optB86b-vdW on r2SCAN geometries predicts that vacancy-assisted tantalum migration in Hf in P6_3/mmc, hexagonal (Hf-site substitutional–vacancy pair, vacancy also on the Hf site) (remark: not checked against measurements) has an in-plane migration barrier, (001) plane of 0.98 eV, an upper bound on the migration barrier for three-dimensional diffusion of 1.11 eV, a highest saddle-point energy for solute jumps, relative to the most stable solute–vacancy pair of 0.98 eV and an Eb(solute–vacancy), with Eb > 0 for attraction of 0.07 eV.
HISS + transition-state theory with r2SCAN prefactors predicts that amorphous tin zinc oxide (Sn:Zn = 1:2 in atomic ratio) with interstitial hydrogen (sample #5, 154 atoms) (remark: a learned potential made the glass; the activation energy is too high, to judge by measurements on In-Ga-Zn oxides) has an Arrhenius activation energy of the defect diffusivity (q = +1, 100–400 °C) of 1.08 eV and a log10 of the Arrhenius prefactor of the diffusivity in cm²/s for charge +1 between 100 and 400 °C of -1.5.
DD-PBE0 on HSE06 geometries predicts that P on C's site next to interstitial O in 4H-SiC in P63mc (4H polytype, charge 0, spin 1/2, on the quasi-cubic site of C, about C1 symmetry, nucleus: Si with 4 C at 1.91 to 1.93 Å, 3.18 Å from the atom with the most spin) (remark: this charge is never the stable one; probably depends on the cell's size; sensitive to the k-mesh; the isotropic part lacks core polarization) has an isotropic HFCC of ²⁹Si of -49.5 MHz and an axial component b of the ²⁹Si hyperfine tensor (A∥ = a + 2b) of -0.33 MHz.
RPBE//rev-vdW-DF2 predicts that the reaction SiH3N(CH3)2* → N(CH3)2* + SiH3* on Ni-terminated δ-Ni2Si(100) (axes b < a < c) precovered with 22.9 Ni per nm² (in-plane cell area 1.05 nm²) (remark: a pose with a barely broken bond is lower; an adsorbed state may be short-lived; it may split as it lands) has a forward barrier Ea,fwd, referenced to the adsorbed reactant of 1.25 eV.
HISS predicts that O_i near the a-Al2O3/a-SiO2 interface (distance to interface 1 = 5.5 Å, in a-SiO2, CN(Si) = 2 at q = +1, CN(Si) = 2 at q = -2) (remark: one site in one model; includes a wider rearrangement of the stack; the defect moves or rebonds away from this site; not converged with the cell's size; its depth differs with its charge; the same calculation in HSE06 missed its lab check) has an effective correlation energy U (negative for negative-U behavior), charge state 0 of 2.09 eV and an effective correlation energy U (negative for negative-U behavior), charge state -1 of -1.91 eV.
LC-ωPBE-D3(BJ)/SMD//B3LYP-D4 gives the oxidative attack of HO2⁻ on the Si–Si bond of the Si(SiH3)F2–SiH3 cluster model of Si in water (microsolvated by 6 additional H2O, c(etchant) = 1 mol/L, oxidation in multiple steps) (remark: this method missed its lab check; another of the molecules may react from a side branch more easily) a Gibbs free energy of activation ΔG‡ at 25 °C for the greatest climb from the reactants or any previously reached minimum of 48.0 kJ mol⁻¹ and a per-bond log10 TST rate (rate in s⁻¹) for 1 M etchant at T = 25 °C of 4.4.
r2SCAN+rVV10 predicts that the reaction Si-H* + Al(iBu)3 → Si-Al(iBu)2* + isobutane (ligand exchange on a hydrogen-ended surface) on H-terminated Si(100)-(2×1) with one H per dimer atom (in-plane supercell area of 1.18 nm²) has a product bond length r(Al–Si) for the newly formed bond of 2.46 angstrom.
r2SCAN on an unrelaxed geometry taken from a crystal predicts that gaseous Fe(C14H15)(C5Me5) (C14H15 has SMILES Cc1c2c(c(C)[c-]3cccc13)CCC2) (from the P-1 crystal, 2 f.u. per primitive cell) has an E[S = 1] − E[S = 0] of 136 kJ mol⁻¹ and an E[S = 2] − E[S = 0] of 259 kJ mol⁻¹.
PBE0-D3(BJ)//ωB97X-D3(BJ) gives the reactant complex of the gas-phase protolysis WO2Cl2 + CH3CH(CH3)OH → WO2(CH3CH(CH3)O)Cl + HCl (singlet) (remark: not checked against measurements) an enthalpy relative to the separated reactants at 298 K of -55.0 kJ mol⁻¹.
HSE06 gives the Sc_W defect in 2H-Se2W (using elemental reference phases for the atomic chemical potentials) (remark: a hybrid suits this metal reservoir poorly; not checked against measurements) a formation energy in the -1 charge state with the Fermi level at the valence band maximum of -0.09 eV.
r²SCAN gives an O atom (neighbours Ga at 1.87 Å (which has 4 O), Ga at 1.93 Å (3 O), Zn at 2.10 Å (4 O); 2.94 Å from the defect) at an O vacancy (charge 0; the missing O was bonded to 2 Ga and 1 Zn; nearest metals Ga at 1.2 Å, Ga at 1.6 Å, Zn at 2.1 Å, Zn at 2.8 Å and Ga at 3.2 Å) in amorphous GaZnO_x (Ga/Zn = 1/1) (remark: such values missed their lab check; a learned potential made the glass) a C_Q (e²qQ/h) of ¹⁷O of 3.97 MHz and an EFG asymmetry parameter η of 0.71.
TASK gives S_O near the a-Al2O3/monolayer MoS2 interface (a-Al2O3 side, 6.6 Å from interface 1, site with 3 Al nearest neighbors) (remark: one site in one model; includes a wider rearrangement of the stack; the same calculation in HSE06 missed its lab check) a trap level Et(+2/0) measured from EV of the MoS2 monolayer of 0.35 eV.
harmonic transition-state theory on rev-vdW-DF2 predicts that the Co(CO)4* → Co(CO)3* + CO* step on a mixed Al/Co-terminated CoAl(110) slab carrying 4.4 co-adsorbed H per nm² (in-plane cell area 0.91 nm²) (remark: this method missed its lab check on clean surfaces' barriers; it may split as it lands; may be too fast, as any rise to the separated fragments isn't counted) has a log10(kf/s⁻¹) at 200 °C of 12.3, a log10(kf/s⁻¹) at 300 °C of 12.4 and a log10(kf/s⁻¹) at 400 °C of 12.4.
r²SCAN predicts that an O atom (bonded to 2 In, 1 Ga and 1 Zn; 2.82 Å from the defect) at an O vacancy holding one H (charge -1; as H on metal; the missing O was bonded to 1 In, 1 Ga and 1 Zn; nearest metals Zn at 1.7 Å, In at 1.9 Å, Ga at 2.3 Å, Ga at 2.6 Å and Ga at 3.1 Å) in InGaZnO4 with an amorphous structure (remark: such values missed their lab check; a learned potential made the glass; it may ionize in a larger cell; metals trap two of the electrons, and in HSE06 such forms are almost never as stable as charge +1) has a C_Q (e²qQ/h) of ¹⁷O of 3.61 MHz and an EFG asymmetry parameter η of 0.16.
rev-vdW-DF2 gives the reaction NiCp(NO)(g) + 2 SiH3N(CH3)2(g) → NiSi2(s) + 3/5 CpH(g) + C2H2(g) + 3 HCN(g) + CO(g) + 36/5 H2(g) (remark: this method missed its lab check, putting depositions too far uphill) a reaction energy from total electronic energies of 6.62 eV, a reaction free energy at 200 °C with each gas at 1 bar of -0.94 eV, a reaction free energy at 300 °C with each gas at 1 bar of -2.23 eV and a reaction free energy at 400 °C with each gas at 1 bar of -3.54 eV.
r²SCAN predicts that a Zr atom (bonded to 5 O at 2.05 to 2.18 Å and 1 N at 2.72 Å; 2.4 Å from the defect's centre; 2.7 Å into the amorphous ZrO2 from the electrode's outer plane) at an O vacancy (1.9 Å into the amorphous ZrO2 from the electrode's outer plane) in a stack of TiN(001)–amorphous ZrO2–TiN(001) junction with O added at an areal density of 5.2 nm⁻² (remark: one small model of the interface; a lower structure may be missing) has a Zr Bader charge (ground state) of 2.61 e and an increase in electron population on the core-hole atom from states within about 1 eV of the Fermi energy of 0.67.
rev-vdW-DF2//r2SCAN+rVV10 predicts that the etch reaction LiF(s) + 2 N2H4(g) → LiF(N2H4)2(g) of bulk crystalline LiF in Fm-3m (remark: only r2SCAN+rVV10 has a lab check's verdict) has an overall reaction energy per atom removed of 0.88 eV.
TASK on r2SCAN geometries gives Te-substituted GaSb (F-43m, 3.12% Te occupancy on the Sb site, 5.5×10²⁰ cm⁻³) (periodic impurity array (q = 0), undoped r2SCAN+rVV10 latt. params., w/o SOC) (remark: the same calculation in HSE06 missed its lab check) an optical bandgap increase with EF raised rigidly in the undoped host bands to give the same electron count of 0.606 eV, an optical mass m_opt of the unperturbed host bands filled to the same electron concentration of 0.176 m0 and a ħω_p (unscreened, undoped host in the RBA, equal electron density) of 2.08 eV.
ωB97M-V/SMD//B3LYP-D4 with 12 explicit outer waters predicts that [Ag(SO4)(OH)]²⁻(aq) (linear, singlet, ligand bound by 1 sulfuryl O; ligand, in any protonation state: sulfate) has an intrinsic atomic orbital charge summed over the explicit outer waters of -0.61 e.
harmonic transition-state theory on r2SCAN+rVV10//rev-vdW-DF2 gives the reaction cyclo[C(CHCH2)CHCHCHCH]* → cyclo[C(CCH2)CHCHCHCH]* + H* on Ru/Si-terminated CsCl-type RuSi(110) precovered with 14.4 Si per nm² (in-plane cell area 0.97 nm²) (remark: the same calculation in rev-vdW-DF2 missed its lab check on clean surfaces' barriers; the surface itself rearranges; the layer rearranges into a higher form than its reference, and a lower one may exist; the barrier may be too high, as the path starts above the reactants' lowest state) a log10(kf/s⁻¹) at 200 °C of -2.4, a log10(kf/s⁻¹) at 300 °C of 0.4 and a log10(kf/s⁻¹) at 400 °C of 2.4.
r²SCAN predicts that the Pt_Ge defect in tetragonal GeO2 (charge 0, atom: Ge with 6 O at 1.86 to 1.92 Å, 2.9 Å from the defect) has a net Bader charge on Ge in the ground state of 2.59 e and a change in Ge Bader charge relative to the perfect crystal of 0.01 e.
r2SCAN on r2SCAN+rVV10 geometries predicts that a C atom (in C3NiO3; bonded to O and Ni; one of 3 alike) of the adsorbed product of the step Ni(CO)4 → Ni(CO)3* + CO on (101) surface of α-cristobalite SiO2 with a single-silanol density of 4.9 nm⁻² (adsorption density 0.61 nm⁻²) (remark: the product may have lower forms; less sure, as electrons probably drifted into a level that the hole pulls down) has a QTAIM charge of C in the presence of the core hole, including the hole's charge of 0.47 e and a gain in QTAIM electron population of the adsorbate due to the core hole (exaggerates the charge transfer) of 0.10.
rev-vdW-DF2 gives Al/Ru-terminated RuAl(110) with adsorbed CCHCHCHCHC (remark: this method missed its lab check) an E_f (vs. CH4(g), H2(g)) of 5.82 eV.
HSE06-D3(BJ)//r2SCAN+rVV10 predicts that the reaction OH* + H* → O* + H2(g) (elimination from an adsorbed fragment; the group's H leaves with the other site's H, and its O atom bonds to that site) at two bonded surface atoms (Ga-OH and N-H) on GaN (10-10) surface, otherwise clean (A = 1.32 nm² per surface cell) (remark: not checked against measurements) has an overall reaction energy, products separated of 4.68 eV, a reaction energy to the adsorbed products, before desorption of 4.47 eV and a desorption energy of the volatile product of 0.20 eV.
r2SCAN ΔSCF on HSE06 geometries predicts that an O atom (bonded to 1 Zn at 1.98 Å, 1 Hf at 2.01 Å and 1 In at 2.11 Å; 6.5 Å from the defect's centre; 0.7 Å into the amorphous In3GaZn2O8 from the interface) at an O vacancy with added 2 H (charge +4; 0.3 Å into the amorphous In3GaZn2O8 from the interface) in a stack of all-amorphous HfO2-on-In3GaZn2O8 stack (remark: atoms' shifts narrowly missed their lab check; one small model of the interface; includes a wider rearrangement of the stack; the passivant doesn't stay bonded at the defect) has an O 1s chemical shift from the average binding energy in the bulk-like region of the amorphous In3GaZn2O8 in the absence of the defect of 0.43 eV.
HSE06 gives a nearest-neighbor Li_Al–V_N pair in wurtzite AlN in P6_3mc, hexagonal (charge +2, spin 1/2, about Cs symmetry, nucleus: Al with 4 N at 1.87 to 1.88 Å, 1.88 Å from the atom with the most spin) (remark: the isotropic part lacks core polarization) an a_iso(²⁷Al) of -28.5 MHz and a ²⁷Al dipolar hyperfine coupling b (A∥ = a_iso + 2b) of 1.33 MHz.
HSE06 ΔSCF gives an O atom (bonded to 3 Hf at 2.04 to 2.16 Å; 5.1 Å from the defect's centre; 5.8 Å into the amorphous HfO2 from the other interface) at an O vacancy (charge -2; spin moment 2 μB; 5.1 Å into the amorphous HfO2 from the interface) in a stack of all-amorphous HfO2-on-Al2O3 stack (remark: atoms' shifts narrowly missed their lab check; one small model of the interface; the mean of any spin-split line; includes a wider rearrangement of the stack) an O 1s chemical shift from the average binding energy in the bulk-like region of the amorphous HfO2 in the absence of the defect of -0.71 eV.
r²SCAN gives a Si dangling bond with back-bonds to two Si and one O near the interface between SiO2 and Si0.75Ge0.25(001) pseudomorphic to Si (0.7 Å into the Si0.75Ge0.25 from interface 2, total charge +1, reaction: Si-H → bare Si + H on a nearby anion) (remark: one path at one site in one model; the end is hardly a minimum; the same calculation in HSE06 missed its lab check) a back-reaction barrier, Eb,rev of 0.00 eV.
ωB97M-V/SMD//B3LYP-D4 predicts that aqueous Sn-O scission with H3PO4 as the etching species (Sn(OH)3-OSn(OH)3 cluster for SnO2) (1 further explicit water, [etchant] = 1 M, path with the metal binding the incoming group first) (remark: this method missed its lab check; the change with temperature is unreliable; rough, as its top isn't a saddle; the metal has fewer neighbors than in many solids, so may react far more easily than its film; the metal may hold too few waters; ωB97M-V's barriers on metals are below measured ones; forms with a further bridge, which can be much lower, were left out) has an effective activation Gibbs energy at 80 °C (maximum rise above the lowest preceding minimum, reactants and off-path minima included) of 48.5 kJ mol⁻¹, a per-bond log10 TST rate (rate in s⁻¹) for 1 M etchant at T = 80 °C of 5.7, an effective activation Gibbs energy at 160 °C (maximum rise above the lowest preceding minimum, reactants and off-path minima included) of 48.9 kJ mol⁻¹ and a per-bond log10 TST rate (rate in s⁻¹) for 1 M etchant at T = 160 °C of 7.1.
PBEsol predicts that amorphous solid Ta45C30N25 (from a melt-quench simulation) (remark: some light atoms bonded to each other; a learned potential made the glass) has a minimum N–N interatomic distance of 2.45 angstrom, a N–C distance of closest approach of 1.45 angstrom, a N–Ta distance of closest approach of 1.90 angstrom, a minimum C–C interatomic distance of 1.37 angstrom, a C–Ta distance of closest approach of 2.00 angstrom and a minimum Ta–Ta interatomic distance of 2.73 angstrom.
harmonic transition-state theory on optB88-vdW//rev-vdW-DF2 gives bond cleavage in HCHO* to yield CH2* and O* on Mo(110) with an acetylacetonate adlayer of 2.3 ligands nm⁻² (1.75 nm² cell, acac: acetylacetonate) (remark: the same calculation in rev-vdW-DF2 missed its lab check on clean surfaces' barriers; the layer rearranges into a lower form than its reference; the layer has a lower arrangement that the search missed) a log10 of the reverse reaction rate per site in s⁻¹ at unit coverages and 300 °C of -6.7.
ωB97M-V//ωB97X-D3(BJ) predicts that the gas-phase protolysis RhCl2I + HI → RhClI2 + HCl (remark: this method missed its lab check on transition metals' reaction enthalpies; a ground state's spin is unsure) has an enthalpy of reaction at 298 K of -48.5 kJ mol⁻¹, a free enthalpy of reaction ΔrG at 100 °C and 1 bar of -44.1 kJ mol⁻¹, a free enthalpy of reaction ΔrG at 200 °C and 1 bar of -42.7 kJ mol⁻¹, a free enthalpy of reaction ΔrG at 300 °C and 1 bar of -41.3 kJ mol⁻¹ and a free enthalpy of reaction ΔrG at 400 °C and 1 bar of -39.9 kJ mol⁻¹.